Simulation summary

The point defect As_Sn in Co1 Cu1 Sn1 Ti1 (space group F-43m) (1-in-8 replacement) was studied in r²SCAN+rVV10 (remark: doubtful: the moment doesn't fit the electron count, so bands are partly filled on this k-mesh), where its net μ_spin per cell equals 1.165 Bohr magnetons and its largest atomic spin magnetic moment equals 0.664 Bohr magnetons.

In8 Ir1 O8 (space group I4/mmm) was studied in r2SCAN, where its DOS near E_F (about ±0.4 eV) equals 0.263 states/eV per atom, its spin polarization near the Fermi level equals -25.97 % and its largest atomic spin magnetic moment equals 0.047 Bohr magnetons.

The point defect Hf_Nb (next to 12 Co, 1 Nb and 3 Pt) in Co8 Nb3 Pt1 (space group P3m1) (1-in-9 replacement) was studied in PET-OMat-S (machine-learned potential) (remark: not the ground state), where its ΔE_sub equals -0.89 eV.

Ge1 Mn1 Zr1 (space group Pnma) was studied in vdW-DF-C09, where its DOS near E_F (about ±0.4 eV) equals 0.821 states/eV per atom, its spin polarization near the Fermi level equals 7.03 % and its largest atomic spin magnetic moment equals 1.942 Bohr magnetons.

The point defect Os_Fe in Co1 Fe1 Sc1 Si2 (space group I-4m2) (1-in-5 replacement) was studied in WC, where its DOS near E_F (about ±0.4 eV) equals 0.594 states/eV per atom.

Within r2SCAN, the point defect Ca_Pb^{0} in Ca1 Pb1 Se4 Sr2 (space group P2/m) (32-atom simulation cell) is found to have a calculated maximum bandgap in the neighbourhood of the Fermi energy of 2.695 eV and a calculated E_LUMO − E_HOMO of 2.695 eV.

The point defect Sb_Te (next to 3 Na, 1 Sr and 2 Th) in Na2 Sr1 Te4 Th1 (space group P2/m) (1-in-16 replacement) was studied in r²SCAN+D3(BJ)-ATM, where its calculated maximum bandgap in the neighbourhood of the Fermi energy equals 1.008 eV and its calculated E_LUMO − E_HOMO equals 0.478 eV.

In2 Pd1 Zr1 (space group Cmcm) was studied in MS1 (remark: doubtful: it includes the strain energy of another functional's geometry), where its ΔE_f equals -0.52 eV atom⁻¹.

Within PBEsol, Co1 Fe6 (space group I4/mmm) is found to have a DOS near E_F (about ±0.4 eV) of 0.851 states/eV per atom, a spin polarization near the Fermi level of 17.20 % and a largest atomic spin magnetic moment of 2.587 Bohr magnetons.

As1 Nb4 P7 Ta4 (space group Cm) was studied in r²SCAN+SOC, where its DOS near E_F (about ±0.4 eV) equals 0.184 states/eV per atom.

the (010) gallium(II) oxide surface (space group Immm) (t_film = 9.9 Å) was studied in HSE06, where its nearest-neighbor distance averaged over all atoms equals 1.925 angstrom, its slab thickness between the outermost nuclei equals 7.903 angstrom and its minimum nearest-neighbour distance equals 1.892 angstrom.

Ca1 Cd1 O6 Te1 Zn1 (space group R3) was studied in r2SCAN, where its cell volume per atom equals 12.4 Å³/atom.